Simulation summary

According to HSE06, Cd2P2O7 [P-31m] has a calculated band gap of 4.6 eV.
According to HSE06, TlAgF6 [#90] has a calculated band gap of 3.2 eV.